{"compound": "the reaction SiH2I* → SiH2* + I* on Si-terminated ZrSi2(021) (axes c < a < b)", "method": "optB88-vdW//rev-vdW-DF2", "remark": "not checked against measurements; a pose with a barely broken bond is lower", "reaction energy for separately adsorbed reactants and products [eV]": -0.70}
{"compound": "Sr and Ge co-doped wurtzite AlN (25% and 25% of cation sites, respectively)", "system": "stress-free, one quasi-random Al24Sr12Ge12N48 cell, single domain", "method": "PBEsol", "remark": "the same calculation in r2SCAN+rVV10 missed its lab check", "piezoelectric coefficient d33 [pm/V]": 5.5, "piezoelectric coefficient d31 [pm/V]": -2.5, "piezoelectric coefficient d15 [pm/V]": -4.0, "d33,f (clamped film, along c) [pm/V]": 3.68}
{"compound": "cubic Ru1 Ti1", "space_group": "Pm3̄m", "system": "tantalum diffusion via vacancies, on Ti's site, paired with a vacancy of Ti", "method": "PBEsol on r2SCAN geometries", "remark": "not checked against measurements; activation energies built on it missed their lab check", "activation energy for migration in three dimensions [eV]": 3.41, "highest saddle-point energy for solute jumps, relative to the most stable solute–vacancy pair [eV]": 3.41}
{"compound": "the reaction Si3H8* → SiH3SiH2* + SiH3* on Ni/Si-terminated NiSi(111) precovered with 1.9 (EtCp) per nm²", "system": "1.54 nm² cell", "method": "r2SCAN+rVV10//rev-vdW-DF2", "remark": "the same calculation in rev-vdW-DF2 missed its lab check on clean surfaces' barriers; the barrier may be too high, as the path starts above the reactants' lowest state; the saddle has no imaginary mode on a rigid slab; an earlier saddle may be higher", "reaction barrier measured from the adsorbed reactant [eV]": 0.78, "activation barrier for the back reaction starting from separately adsorbed products [eV]": 2.20, "transition-state level on the energy profile, with the gas-phase reactant as zero [eV]": -0.01}
{"compound": "O vacancy near the interface of SiO₂ on Si₀.₇₅Ge₀.₂₅(001) strained to Si", "system": "5.7 Å into the amorphous SiO2 from interface 1, total charge 0, reaction: Si-Si + HF → Si-F + H-Si", "method": "HISS + transition-state theory with a kT/h prefactor", "remark": "one path at one site in one model; an end point may not be fully relaxed; not checked against measurements", "log10 kr (s⁻¹, ZPE-corrected, T = 125 °C)": -40.8, "log10 kr (s⁻¹, ZPE-corrected, T = 400 °C)": -18.6}
{"compound": "pseudomorphic Al₀.₂₅Ga₀.₇₅N/GaN(0001)", "system": "Al atom (bonded to 4 N at 1.85 to 2.13 Å; 2.0 Å from the defect's centre; 3.3 Å into the Al0.25Ga0.75N from the interface at the Ga face (0001) of GaN) at interstitial H (charge +1; 5.3 Å into the Al0.25Ga0.75N from the interface at the Ga face (0001) of GaN) in a stack", "method": "r2SCAN ΔSCF on HSE06 geometries", "remark": "atoms' shifts narrowly missed their lab check; one small model of the interface; the alloy is an ordered stand-in; the frozen core made Al's shifts 12% off in test molecules", "ΔEB(Al 2p) with respect to the mean EB inside the Al₀.₂₅Ga₀.₇₅N without the defect [eV]": 0.96}
{"compound": "the reaction Ir(acac)2* → Ir(CH3C(O)CHC(CH2)O)(acac)* + H* on Ir(100)", "system": "acac: acetylacetonate", "method": "harmonic transition-state theory on optB88-vdW//rev-vdW-DF2", "remark": "the same calculation in rev-vdW-DF2 missed its lab check on barriers; the barrier may be far too high, as the path may not begin at the reactant's lowest pose", "log10 k_fwd (s⁻¹) at 200 °C": 2.1, "log10 k_fwd (s⁻¹) at 300 °C": 3.7, "log10 k_fwd (s⁻¹) at 400 °C": 4.8, "log10 kb (s⁻¹ per site, unit coverages) at 300 °C": -1.4}
{"compound": "SiI₂* → SiI* + I* on Co/Si-terminated CoSi₂(110)", "method": "rev-vdW-DF2", "remark": "not checked against measurements; an adsorbate has partly split", "reaction energy for separately adsorbed reactants and products [eV]": -0.55}
{"compound": "loss of one H atom from adsorbed BH₃ to the Ru(0001) surface, leaving BH₂* and H*, at a boron precoverage of 23.6 atoms per nm²", "system": "1.02 nm² cell", "method": "rev-vdW-DF2", "remark": "the layer has a lower arrangement that the search missed; the saddle has no imaginary mode on a rigid slab; counts from the reactant's rearranged layer; the top may be too high, as its layer is in a higher form than the reactant's; the search may have missed a lower arrangement of the layer", "length of the breaking B-H bond in the transition state [angstrom]": 1.45, "net QTAIM charge on the adsorbate in the transition state [e]": -0.21, "zero-point energy contribution to the forward activation barrier [eV]": -0.02}
{"compound": "C2(ads) → 2 C(ads) on Ti₅Si₃(0001) (Si/Ti termination)", "method": "RPBE//rev-vdW-DF2", "remark": "the program warned about an electronic state; an adsorbed atom has sunk below the surface", "reaction barrier measured from the adsorbed reactant [eV]": 0.35}
{"compound": "gas-phase formation of ScClI₂ and HCl from ScCl₂I and HI by protonolysis", "method": "ωB97X-D3(BJ)", "entropy of reaction at 298 K and 1 bar [J/(mol K)]": -3.8, "ZPE contribution to the enthalpy of reaction [kJ/mol]": 2.4}
{"compound": "baddeleyite (ZrO₂)", "system": "Ge(Zr)-Hf(Zr) associate, charge +1, spin 1/2, about C1 symmetry, nucleus: Hf with 7 O at 2.02 to 2.26 Å, part of the defect, 2.13 Å from the atom with the most spin", "method": "DD-PBE0 on HSE06 geometries", "atomic spin population (Voronoi partitioning) [electrons]": -0.013}